Computed values

We ran r2SCAN on orthorhombic Pd₂Tl(013) in Pnma, no. 62 and found that its surface energy σ is 0.95 J/m2. When rhombohedral Ga₃O₃N in R-3m, no. 166 is calculated with HSE06, the net magnetic moment μ is 0.00 μ_B/atom.